DFT-r2SCAN run on Ga2InNAs2 (Imm2), sheared by +3.38% between the [100] and [001] axes finished: mean nearest-neighbour distance = 2.274 Å, shortest bond length from N to its first coordination sphere = 2.099 Å, longest N–X distance (X = first-shell neighbor) = 2.241 Å
DFT-HSE06 run on Al2In5As4P3 (R3m), sheared by +6.75% between the [1-100] and [0001] axes finished: mean nearest-neighbour distance = 2.505 Å, shortest bond length from P to its first coordination sphere = 2.363 Å, longest P–X distance (X = first-shell neighbor) = 2.571 Å
DFT-HSE06 run on Li3K2I5 (C2/m), sheared by +3.6% between the [001] and [010] axes finished: mean nearest-neighbour distance = 2.938 Å, shortest bond length from Li to its first coordination sphere = 2.733 Å, longest Li–X distance (X = first-shell neighbor) = 3.153 Å
DFT-HSE06 run on ZnPb3S2Se2 (R3m), lattice parameters set to Pb3CdS2Se2 values finished: mean nearest-neighbour distance = 2.803 Å, Zn-site bond length averaged over the 6 nearest neighbours = 2.802 Å
r2SCAN+D3(BJ) run on black phosphorus (P), -2.25% strain along the [100] axis, no transverse cell relaxation finished: mean nearest-neighbour distance = 2.187 Å, shortest bond length from P to its first coordination sphere = 2.187 Å, longest P–X distance (X = first-shell neighbor) = 2.250 Å
r2SCAN+D3(BJ) run on AlInS3 (R3m), (0001) plane strained biaxially by +2.25%, remaining dimensions unchanged finished: mean nearest-neighbour distance = 2.365 Å, shortest bond length from In to its first coordination sphere = 2.540 Å, longest In–X distance (X = first-shell neighbor) = 2.733 Å
DFT-r2SCAN run on In2SbSe (P4/mmm), lattice parameters set to In2SbTe values finished: mean nearest-neighbour distance = 3.063 Å, Se-site bond length averaged over the 6 nearest neighbours = 3.073 Å
DFT-r2SCAN run on Ga4AlP4As (Imm2), +1.6% biaxial strain in the (010) plane, other dimensions held finished: mean nearest-neighbour distance = 2.396 Å, shortest bond length from Ga to its first coordination sphere = 2.387 Å, longest Ga–X distance (X = first-shell neighbor) = 2.457 Å
DFT-r2SCAN run on Sb3AlN3P (P3m1), lattice parameters set to In3AlN3P values finished: mean nearest-neighbour distance = 2.175 Å, mean distance between the Sb site and its first-shell neighbors = 2.310 Å
DFT-PBEsol run on barium peroxide (BaO2) (Cmcm), -3.6% strain along the [010] axis, no transverse cell relaxation finished: mean nearest-neighbour distance = 1.832 Å, shortest bond length from O to its first coordination sphere = 1.469 Å, longest O–X distance (X = first-shell neighbor) = 1.469 Å
DFT-HSE06 run on AgBaP (P-6m2), -4.5% strain along the [0001] axis, no transverse cell relaxation finished: mean nearest-neighbour distance = 2.844 Å, shortest bond length from P to its first coordination sphere = 2.579 Å, longest P–X distance (X = first-shell neighbor) = 2.579 Å
DFT-r2SCAN run on CaCdYZn (P4mm), on the lattice of CaMgYZn finished: mean nearest-neighbour distance = 3.186 Å, Cd-site bond length averaged over the 14 nearest neighbours = 3.533 Å
DFT-r2SCAN run on YTiAg4 (Cmmm), on the lattice of YScAg4 finished: mean nearest-neighbour distance = 2.926 Å, Ti-site bond length averaged over the 10 nearest neighbours = 2.984 Å
DFT-r2SCAN run on Pb2Sn3Si3 (P3m1), (10-10) plane strained biaxially by +1%, remaining dimensions unchanged finished: mean nearest-neighbour distance = 2.657 Å, shortest bond length from Sn to its first coordination sphere = 2.621 Å, longest Sn–X distance (X = first-shell neighbor) = 2.961 Å
DFT-r2SCAN run on AuSn (P-6m2), on the lattice of AuAl finished: mean nearest-neighbour distance = 2.654 Å, Sn-site bond length averaged over the 8 nearest neighbours = 2.694 Å
DFT-PBEsol run on NaBiSe2 (R-3m), on the lattice of NaErSe2 finished: mean nearest-neighbour distance = 2.908 Å, Bi-site bond length averaged over the 6 nearest neighbours = 2.904 Å
rVV10 run on Tl2ICl (Amm2), +1% biaxial strain in the (001) plane, other dimensions held finished: mean nearest-neighbour distance = 3.162 Å, shortest bond length from Tl to its first coordination sphere = 2.995 Å, longest Tl–X distance (X = first-shell neighbor) = 3.856 Å
DFT-r2SCAN run on WC-type niobium mononitride (P-6m2), sheared by +3.6% between the [11-20] and [0001] axes finished: mean nearest-neighbour distance = 2.197 Å, shortest bond length from N to its first coordination sphere = 2.197 Å, longest N–X distance (X = first-shell neighbor) = 2.266 Å
DFT-r2SCAN run on YCuNiP2 (I-4m2), on the lattice of CaCuNiP2 finished: mean nearest-neighbour distance = 2.449 Å, Y-site bond length averaged over the 16 nearest neighbours = 3.043 Å
DFT-PBEsol run on PtIrSm (Imma), lattice parameters set to LaIrPt values finished: mean nearest-neighbour distance = 2.865 Å, Sm-site bond length averaged over the 16 nearest neighbours = 3.221 Å
DFT-r2SCAN run on NiPtAl2 (Fm-3m), on the lattice of NiCuAl2 finished: mean nearest-neighbour distance = 2.515 Å, Pt-site bond length averaged over the 8 nearest neighbours = 2.515 Å
DFT-HSE06 run on PbCa4Te5 (I4/mmm), sheared by +3.6% between the [100] and [001] axes finished: mean nearest-neighbour distance = 3.192 Å, shortest bond length from Ca to its first coordination sphere = 3.181 Å, longest Ca–X distance (X = first-shell neighbor) = 3.225 Å
DFT-r2SCAN run on InBa3N3 (P63/m), lattice parameters set to Ba3GaN3 values finished: mean nearest-neighbour distance = 2.368 Å, In-site bond length averaged over the 3 nearest neighbours = 2.105 Å
DFT-r2SCAN run on B19 MoRh (Pmma), +4.5% shear strain between [100] and [001] finished: mean nearest-neighbour distance = 2.657 Å, shortest bond length from Mo to its first coordination sphere = 2.622 Å, longest Mo–X distance (X = first-shell neighbor) = 2.903 Å